DFT results

[HSE06] β-silicon nitride, Hf-Ge pair (Hf_Si–Ge_Si), in its lowest form at each charge (remark: the pair may not be bound; not checked against measurements): lowest principal elastic dipole moment at charge 0 (positive sign: defect expands the lattice) = 19.5 eV, P2 (q = 0), elastic dipole tensor eigenvalue with P1 ≤ P2 ≤ P3 (positive for expansion) = 27.1 eV, maximum eigenvalue of the elastic dipole tensor Pij for q = 0 (positive = expansive) = 31.6 eV
[PBEsol on HSE06 geometries] carbon (space group Fd3̄m), N-Mg pair (N_C–Mg_C), charge +1, spin 1, about C3v symmetry (remark: such values missed their lab check; not corrected for spin contamination): spin-spin contribution to the zero-field splitting D = 1816 MHz, absolute value of the rhombic ZFS parameter E (spin-spin part) = 0.00 MHz
[r2SCAN] ZnTe (F-43m) with I replacing 3.12% of the Te atoms (5.6×10²⁰ cm⁻³), periodic array of neutral dopants, at the undoped r2SCAN+rVV10 lattice (remark: not checked against measurements): change in the Fermi level's height above the CBM on including SOC (rigid bands of the undoped host filled with as many electrons) = -0.003 eV
[r2SCAN+rVV10] Si(111) slab bearing a single chemisorbed OH on every top-layer atom, gain peak (mostly the antisymmetric deformation of CH3 bonded to Si) in the infrared difference spectrum (after less before, reacting groups only, field normal to the surface, 20 cm-1 line width) of the step O-H* + SiMe3(NMe2) → O-SiMe3* + HNMe2, 1.2 nm² cell (remark: not checked against measurements; an idealized termination; the product may have lower forms): IR band strength gained per cell, quoted for a single line with the same peak height = 8.1 km/mol
[RPBE on r2SCAN+rVV10 geometries] a shorted capacitor of polar (Pca21) Hf0.5Zr0.5O2 (001) between Ti-ended TiN(111) electrodes, 8 cation planes thick, ordered alloy, rock-salt TiN strained to fit the film, single domain, polarization counted from cubic fluorite, with Al in place of all the outermost cations and 1/2 O removed for each outermost cation at its top interface, polarized away from the top interface (remark: the same calculation in HSE06 missed its lab check; the film became distorted at an interface): electron Schottky barrier height with polarization pointing away from the interface = 1.41 eV, φBn at the interface where P points from the film into the electrode = 0.30 eV, p-type SBH (polarization away from the interface) = 2.73 eV, Φp (P pointing toward the interface) = 3.83 eV
[HSE06] polar orthorhombic hafnia (space group Pca2₁), Si-C pair (Si_Hf–C_O), charge +1, spin 1/2, on the O site with 4 Hf at a mean 2.18 Å, about C1 symmetry, nucleus: Hf with 7 O at 2.01 to 2.36 Å, 3.23 Å from the atom with the most spin (remark: the electron may be partly the host's own; the isotropic part lacks core polarization): ¹⁷⁷Hf A-tensor eigenvalue of smallest magnitude = 11.5 MHz, intermediate-magnitude principal value of the ¹⁷⁷Hf hyperfine tensor = 11.9 MHz, ¹⁷⁷Hf A-tensor eigenvalue of largest magnitude = 17.0 MHz
[r2SCAN+rVV10] GaN(101̄0) with each topmost Ga capped by one NH₂ and each topmost N by one H, etch step *Ga + *NH2 + HF(g) + NH3(g) → *Ga-F + NH3(g) + NH3(g) (HF turning NH2 into NH3, with NH3 as the proton's relay), 0.99 nm² cell: highest occupied level of the slab relative to the vacuum level before reaction = -5.09 eV, energy of the lowest unoccupied state of the initial slab, referenced to vacuum = -2.53 eV, E_HOMO of the reacted slab (E_vac = 0, any gas product removed) = -5.39 eV, lowest unoccupied energy level of the slab relative to vacuum after the reaction step and removal of any gaseous product = -2.82 eV
[r2SCAN] amorphous In-Ga-Zn oxide (In:Ga:Zn = 10:1:1), O atom (bonded to 3 In; 3.52 Å from the defect) at an O vacancy with one H 3.1 Å away (charge -1; as H on metal; the missing O was bonded to 4 In; the metals nearest to the vacant site are In at 1.7 Å, In at 1.9 Å, In at 2.2 Å, In at 3.1 Å and In at 3.7 Å) (remark: not checked against measurements; a learned potential made the glass; it may ionize in a larger cell; metals trap two of the electrons, and in HSE06 such forms are almost never as stable as charge +1; without the cell's charged background, about 0.2 eV higher per unit of positive charge; with the core hole its sign may differ): O 1s binding energy shift in the initial-state approximation, relative to the O mean in the pristine film = -0.29 eV, initial-state O 1s core-level shift (CLS) from the same atom's binding energy in the pristine structure = -0.28 eV
[r2SCAN+rVV10] amorphous SiOCN (hydrogen content 11 at.%, cell composition Si₄₀O₄₀N₁₈C₁₀H₁₄), reaction Si-C + HBr → Si-Br + H-C of one molecule with one Si-C bond, at one 1.88 Å bond picked as typical, with the attacked Si bonded to 2 O, 1 N and 1 C, and the leaving C to 2 H and 2 Si at angles of 106°, 106° and 129° to the bond, at the transition state (remark: the glass is a bond-switching model): Si···C separation of the attacked centre and the leaving atom = 2.16 Å, d(Si–Br) between the attacked atom and the Br from the molecule = 3.12 Å, distance between the attacking molecule's bromine and the transferring hydrogen = 1.93 Å, interatomic distance between the departing C and the migrating H = 1.23 Å
[TASK] Ca-on-Ga substitution close to the Al₂O₃/GaN(0001) heterointerface, 3.3 Å into the GaN from interface 1, the Ga face, (0001), of GaN against Al2O3 (remark: one site in one model; one charge is only metastable; involves a charge at which the stack's own anions bond to each other; the same calculation in HSE06 missed its lab check): energy of the +1/0 transition level relative to the valence-band edge of GaN = -0.03 eV
[r2SCAN+rVV10//rev-vdW-DF2] detachment of a ligand from Rh(acac)3* to form Rh(acac)2* and acac* on the (100) facet of rhodium, acac: acetylacetonate (remark: the same calculation in rev-vdW-DF2 missed its lab check; DFT didn't follow the whole path): barrier height from the adsorbed reactant to the transition state = 0.64 eV, saddle-point energy with respect to the gaseous reactant = -3.07 eV
[RPBE] Si diffusion in bulk Ir (remark: the same calculation in r2SCAN missed its lab check): overall diffusion activation energy (migration plus any defect formation) = 2.99 eV
[r2SCAN] La atom inserted into amorphous Na₂Si₂O₅, charge +1, Fermi level at mid-gap, mean over cells' lowest sites (remark: not checked against measurements; a learned potential made the glass): solution energy with bulk lanthanum as the reference state = -2.72 eV, solution energy relative to an isolated La atom = -6.65 eV
[r2SCAN with semicore states] a-In–Ga–Zn–O with cation ratio In:Ga:Zn = 1:2:1, O atom (bonded to 3 Ga and 1 Zn at 1.85 to 2.14 Å), defect-free, quenched sample 7 (remark: such values missed their lab check; a learned potential made the glass): ¹⁷O quadrupole coupling constant (C_Q) = -2.35 MHz
[ωB97M-V/SMD//B3LYP-D4 with no outer waters] [WO₂(H₂SiO₄)(H₃SiO₄)(OH)(H₂O)]²⁻ anion in water, distorted octahedral, singlet, ligand bound by 2 O, protonated at O ×5; ligand, in any protonation state: silicate: highest occupied MO energy = -9.801 eV, LUMO energy level (E_LUMO, potentially a diffuse state) = 0.681 eV, continuum solvation energy = -835.0 kJ mol⁻¹, dipole moment (origin at the center of mass) = 9.04 D
[HSE06 on r2SCAN geometries] amorphous oxide of Ga and Zn in the atomic ratio 5:1, O atom (bonded to 3 Ga; 3.50 Å from the defect) at interstitial H (charge +1; as a hydroxyl; nearest metals Ga at 2.5 Å, Ga at 2.5 Å, Ga at 2.8 Å, Zn at 3.1 Å and Zn at 3.3 Å) (remark: such values missed their lab check; a learned potential made the glass): ¹⁷O quadrupole coupling constant (C_Q) = 6.66 MHz